Computed values

single C atom on free-standing single-layer 1H-MoS2 with a monovacancy in the upper S plane by r²SCAN+rVV10 (remark: r2SCAN+rVV10 missed the one such barrier measured; bonds of the sheet break open; new bonds form within the sheet; a lower site may be missing; only between two bound sites, not for getting free) -> top-to-bottom penetration barrier from the landing site 4.42 eV, permeation barrier from below, referenced to the landing site 0.83 eV
monoclinic HfO2 (space group P21/c), N on O's site next to Y on Hf's site, in its lowest form at each charge by DD-r²SCAN (remark: not checked against measurements) -> P_min (q = +4, E_F at VBM), lowest principal value of the elastic dipole tensor P_ij (P > 0 for expansion) 11.9 eV, elastic dipole P_mid (intermediate eigenvalue, positive for outward expansion of the crystal), charge +4, E_F = VBM 27.8 eV, highest principal component of the elastic dipole tensor, P_max (charge state +4, Fermi level at the valence band maximum, positive for expansion of the host) 29.8 eV
Si substituting for Al at the Σ5 (210)[001] symmetric tilt grain boundary in CsCl-type NiAl, 5.45 solute atoms per nm² by LAK + Landauer transport (remark: the same calculation in r2SCAN missed its lab check on pure metals' clean boundaries; may not be converged) -> excess specific resistance relative to the clean boundary 0.128 fΩ m², AR 0.979 fΩ m², average electron reflection coefficient 49.8 %, area-normalized Landauer conductance 0.5089 ×10¹⁵ S/m²
amorphous In-Ga-Zn-O (In:Ga:Zn = 2:1:3), Zn atom (neighbours O at 1.92, 2.09 and 2.13 Å; H at 1.54 Å; nearest metal Zn at 3.04 Å; 1.54 Å from the defect) at an O vacancy with one H 3.6 Å away (charge -1; as H on metal; the missing O was bonded to 1 In, 2 Ga and 1 Zn; the metals nearest to the vacant site are Ga at 1.3 Å, In at 1.7 Å, Zn at 2.7 Å, Ga at 3.1 Å and Zn at 3.3 Å) by HSE06 ΔSCF on r²SCAN geometries (remark: not checked against measurements; a learned potential made the glass; metals trap two of the electrons, and in HSE06 such forms are almost never as stable as charge +1; without the cell's charged background, about 0.2 eV higher per unit of positive charge) -> E_B(Zn 2p) − ⟨E_B(Zn 2p, defect-free film)⟩ -0.14 eV
In-site-doped InSb (F-43m) with 9.0×10²⁰ Sn atoms per cm³ (6.25% of that sublattice), periodic array of neutral dopants, at the undoped r2SCAN+rVV10 lattice, no spin-orbit coupling by LAK on r²SCAN geometries (remark: not checked against measurements; the sampled k-points may miss some valleys) -> E_F − E_C (undoped host with the same number of electrons in jellium) 0.996 eV
rutile tin dioxide (space group P42/mnm, no. 136), Zn on the Sn site, net spin 1 μB at charge -1 and 0 μB at charge -2 by DFT (r2SCAN) (remark: this method missed its lab check) -> (1-/2-) CTL above the VBM 0.65 eV, (1-/2-) CTL below the CBM 1.12 eV
the aqueous cleavage of the Si-O bond of Si-OH at a corner of the cube Si8O12, whose other corners bear H (a cluster model of SiO2) by OH⁻, 3 further explicit waters, etchant at 1 mol/L, associative path by ωB97M-V/SMD//B3LYP-D4 (remark: this method missed its lab check) -> gas-phase electronic contribution to ΔG‡ at 25 °C 44.0 kJ/mol, continuum solvation contribution to the Gibbs energy of activation at 25 °C 20.8 kJ/mol, ΔZPE term of the free-energy barrier ΔG‡ at 25 °C -3.6 kJ/mol, thermal enthalpy component of the free energy barrier at 25 °C -3.1 kJ/mol, −TΔS‡ at 25 °C 7.1 kJ/mol
the third transition state in the aqueous cleavage of the Si-N bond of Si(NH2)2(OH)-NH2 (a cluster model of silicon nitride) by F⁻, 3 further explicit waters, etchant at 1 mol/L, associative path; at this point: H transfer by B3LYP-D4/C-PCM -> silicon–nitrogen separation along the bond to the leaving group 1.759 Å, absolute value of the imaginary frequency 540 cm^-1
Zr_1 on Al(110) by transition-state theory on RPBE with r²SCAN+rVV10's prefactor (remark: the same calculation in r2SCAN+rVV10 missed its lab check on barriers; the adatom is metastable, as it's lower once it enters or rearranges the surface; the prefactor is assumed, and may be tenfold off; only a scale, as the barrier is under 3 kT) -> k_ex per path, adatom ↔ surface atom (T = 100 °C) 2.1e+11 s⁻¹, k_ex per path, adatom ↔ surface atom (T = 250 °C) 4.7e+11 s⁻¹, k_ex per path, adatom ↔ surface atom (T = 400 °C) 7.3e+11 s⁻¹
amorphous In-Ga oxide (In:Ga = 1:2), O atom (bonded to 1 In and 2 Ga at 1.83 to 2.12 Å), defect-free, quenched sample 6 by LAK on r²SCAN geometries (remark: such values missed their lab check; a learned potential made the glass) -> ¹⁷O quadrupole coupling C_Q (eQV_zz/h) 4.33 MHz
reaction Ru(C2H5)Cp(CO)2* → Ru(C2H5)(CO)2* + (Cp)* on Ru(0001) precovered with 5.0 O per nm², 1.59 nm² cell by RPBE//rev-vdW-DF2 (remark: the barrier may be too high, as the path starts above the reactants' lowest state; DFT didn't follow the whole path; the reactant is unbound in this method, so this means little) -> intrinsic activation energy of the surface step, from the adsorbed reactant 1.16 eV
gaseous 4-FC6H4NH2, name: 4-fluoroaniline by G0W0@ωB97X-D3(BJ)//ωB97X-D3(BJ) -> binding energy of occupied level 1, counted from the highest, with levels of like energy grouped 8.0 eV, binding energy of occupied level 2, counted from the highest, with levels of like energy grouped 9.5 eV, binding energy of occupied level 3, counted from the highest, with levels of like energy grouped 11.2 eV, binding energy of occupied level 4, counted from the highest, with levels of like energy grouped 12.4 eV, binding energy of occupied level 5, counted from the highest, with levels of like energy grouped 13.3 eV, binding energy of occupied level 6, counted from the highest, with levels of like energy grouped 13.9 eV
amorphous In-Ga-Zn-O (In:Ga:Zn = 1:1:4), Zn atom (bonded to 4 O at 1.96 to 2.07 Å), defect-free, quenched sample 6 by r²SCAN with semicore states (remark: such values missed their lab check; a learned potential made the glass) -> ⁶⁷Zn NMR quadrupolar coupling parameter C_Q 13.7 MHz
(CH3)3CNH2 on the (110) surface of molybdenum precovered with 1.7 C6H6 species per nm², 1.75 nm² cell by rev-vdW-DF2 (remark: this method missed its lab check on clean surfaces; the clean surface's cell may differ in width) -> E_ads − E_ads(clean surface), positive if weaker 0.20 eV
hexagonal TaN (tantalum nitride) (space group P-62m, no. 189), V_N–He complex, He next to 3 Ta and 1 N, including the vacancy's formation, He taken from He gas, removed N referred to the pure element by RPBE on rescaled r²SCAN geometries (remark: not checked against measurements) -> dissolution energy neglecting zero-point vibrations 6.85 eV, energy of solution corrected for zero-point vibrations using r2SCAN frequencies 6.97 eV
alpha-Al2O3 (space group R-3c), Mg on Al's site next to Zr on Al's site, charge 0, atom: Zr with 6 O at 1.95 to 2.18 Å, part of the defect by PBEsol ΔSCF on r²SCAN geometries (remark: such values missed their lab check, which had only other elements) -> ΔE_B(Zr 3d) relative to Zr_Al (q = +1) -0.51 eV
hydroxylated α-cristobalite SiO2(101) (single silanols, 4.9 OH/nm²), band of the Si-O stretch of OH bonded to Si (the higher in wavenumber of 2 such; one mode per cell) at the reacting site after the step O-Ru(EtCp)* + N2H4 → O-Ru(NHNH2)* + EtCpH (earlier: Ru(EtCp)(dmpd) binds at O-H and loses dmpd as Hdmpd; dmpd = 2,4-dimethylpentadienyl), 1.6 nm² cell by rev-vdW-DF2 (remark: not checked against measurements; the product may have lower forms) -> I_IR per cell (E ⊥ surface) 27 km/mol
monoclinic zirconia (space group P21/c, no. 14), Cl on the O site adjacent to a F interstitial, charge -1, spin 1/2, on the O site with 3 Zr at a mean 2.09 Å, about C1 symmetry, nucleus: Zr with 7 O at 2.06 to 2.28 Å, 3.16 Å from the atom with the most spin by r²SCAN on HSE06 geometries (remark: not checked against measurements) -> ⁹¹Zr quadrupole coupling constant C_Q -10.1 MHz
amorphous In-Ga-Zn-O (In:Ga:Zn = 3:1:1), O atom (bonded to 3 In at 2.07 to 2.11 Å), defect-free, quenched sample 8 by LAK on r²SCAN geometries (remark: such values missed their lab check; a learned potential made the glass) -> ¹⁷O quadrupole coupling C_Q (eQV_zz/h) 4.02 MHz
clean RuAl(110) surface, ordered monolayer of the alkyne C8H6 (R-C≡CH → RCC* + ½ H2, R = phenyl), 3.99 molecules per nm², 2 per cell by optB88-vdW on rev-vdW-DF2 geometries (remark: this kind of calculation missed its lab check; r2SCAN+rVV10's magnetism here may be an artefact; such changes were mostly too negative; noisy by about 0.05 eV) -> coating-induced work function change -1.15 eV
intermediate II of the aqueous-phase hydrolysis of Si–O in Si(OSiH3)F2–OSiH3 (SiO2 cluster), 1 further explicit water, in pure water, associative path; at this point: adduct by B3LYP-D4/C-PCM -> silicon–oxygen separation along the bond to the leaving group 1.949 Å
clean (0001) surface of cobalt, surface Co atom (bonded to H and 9 Co, and to O of the adsorbate; 0.1 Å above the adsorbate-free surface's top heavy atom) beside the adsorbed product of the step H2O → OH* + H* (H2O dissociates at a bond to H), coverage 1.19 per nm² by r²SCAN ΔSCF on r²SCAN+rVV10 geometries (remark: its calibration, in a metal, may not carry over; the product may have lower forms; about the mean of a spin-split line) -> Co 2p3/2 BE (vs. E_F, one-point calibration to experiment) 778.37 eV
tetragonal HfSiO4 (hafnium silicate) (space group I41/amd, no. 141), Sb on the Hf site, net spin 1 μB at charge -2 and 0 μB at charge -3 by DD-r²SCAN (remark: one charge is never the lowest (negative U); a lower electronic state was found; such values missed their lab check) -> lattice relaxation energy in charge state -2, starting from the relaxed structure of charge state -3 2.90 eV, lattice relaxation energy in charge state -3, starting from the relaxed structure of charge state -2 1.61 eV
cubic Nb (niobium) (space group Im-3m, no. 229), He interstitial at the 1/2⟨111⟩ screw dislocation, Burgers vector 1/2⟨111⟩, line along ⟨111⟩, one defect per 8.5 Å of line by RPBE on PBEsol geometries (remark: the same calculation in r2SCAN missed its lab check in other metals; only the best place tried, as it's hardly bound or is repelled) -> E_b to the dislocation, positive if attractive 0.01 eV
the gas-phase abstraction Ru(chd)(CO)3 + Br → Ru(cyclo[CH2CHCHCHCHCH])(CO)3 + HBr, chd: 1,3-cyclohexadiene by r²SCAN-D4//ωB97X-D3(BJ) (remark: the same calculation in ωB97M-V missed its lab check on transition metals' reaction enthalpies) -> enthalpy of reaction at 298 K -19.9 kJ/mol
gas-phase protolysis Cu(iPr-amd) + (CH3)3CNH2 → Cu((CH3)3CNH) + HiPr-amd, HiPr-amd: N,N'-diisopropylacetamidine, iPr-amd: N,N'-diisopropylacetamidinate by PBE0-D3(BJ)//ωB97X-D3(BJ) (remark: the same calculation in ωB97M-V missed its lab check on activation energies; the saddle lies below the separated products) -> 298 K activation enthalpy for the singlet channel measured from the separated-reactant asymptote -95.5 kJ/mol
a-Ga-Zn-O (cation ratio Ga:Zn = 2:1), Zn atom (neighbours O at 1.95, 1.98, 1.98 and 1.98 Å; nearest metal Zn at 2.96 Å; 3.92 Å from the defect) at an O vacancy (charge +1; the missing O was bonded to 2 Ga and 1 Zn; nearest metals Ga at 1.7 Å, Ga at 1.8 Å, Zn at 2.1 Å, Zn at 3.1 Å and Ga at 3.3 Å) by LAK on r²SCAN geometries (remark: not checked against measurements; a learned potential made the glass; the isotropic part lacks core polarization; this form is never the stable one in HSE06) -> contact hyperfine coupling to the Zn-67 nucleus 18.7 MHz, smallest-magnitude ⁶⁷Zn A-tensor principal component 17.7 MHz, ⁶⁷Zn hyperfine principal value (intermediate in magnitude) 17.9 MHz, largest-magnitude ⁶⁷Zn A-tensor principal component 20.6 MHz
a-In-Ga-O (cation ratio In:Ga = 1:1), 11 O atoms (those within 4 Å of the defect) at interstitial H (charge -1; as H on metal; nearest metals Ga at 1.8 Å, In at 1.9 Å, In at 3.0 Å, In at 3.6 Å and In at 3.7 Å) by DFT (r2SCAN) (remark: not checked against measurements; a learned potential made the glass; usually not the lowest form at this charge; includes a lasting rearrangement of the glass; without the cell's charged background, about 0.2 eV higher per unit of positive charge) -> mean initial-state O 1s core-level shift (CLS) in binding energy vs. the same atoms without the defect -0.14 eV
hydroxylated MgO(111) (13.1 bridging OH/nm²) after OH → Br exchange at 9.8 sites per nm², reaction OH(surface) + HBr(g) → Br(surface) + H2O(g), 0.92 nm² cell by r²SCAN+rVV10 (remark: not checked against measurements; a rebuilt layer, which a real surface needn't reach) -> cumulative average reaction energy up to this coverage, starting from zero 0.39 eV, average reaction energy from 6.6 per nm² to this coverage 0.56 eV
diamond-cubic Ge (space group Fd-3m), C on Ge's site next to a vacancy of Ge, at the measured lattice, charge -2, spin 1, about Cs symmetry, nucleus: C with 3 Ge at 1.99 to 2.00 Å, part of the defect and with the most spin by r²SCAN on HSE06 geometries (remark: in a test radical the isotropic part was over 25% off the all-electron value) -> ¹³C Fermi contact term a 69.8 MHz, dipolar ¹³C hyperfine coupling constant T (A∥ = a_iso + 2T) 25.4 MHz
ZnSnO3 in the amorphous state, reaction Zn-O + H2 → Zn-H + H-O of one molecule with one Zn-O bond, at one 2.07 Å bond picked as typical, with the attacked Zn bonded to 4 O, and the leaving O to 3 Zn and 1 Sn at angles of 80°, 109° and 125° to the bond, with the molecule beside it, before it reacts by r²SCAN+rVV10 (remark: a learned potential made the glass; other bonds change too) -> Bader charge on the attacked Zn atom 1.29 e, partial charge (Bader) on the leaving O -1.26 e, q_Bader(attacking H of the molecule) -0.04 e, net Bader charge on the transferring H 0.07 e
wurtzite aluminum nitride (space group P63mc, no. 186), Be on the Al site adjacent to S on the N site, charge +1, spin 1/2, about Cs symmetry, nucleus: S with 1 Be at 2.04 Å and 3 Al at 2.21 to 2.30 Å, part of the defect, 3.11 Å from the atom with the most spin by DD-PBE0 on HSE06 geometries -> e²Qq/h of ³³S -2.39 MHz, spin-up minus spin-down electron count in the atom's Voronoi cell 0.035 electrons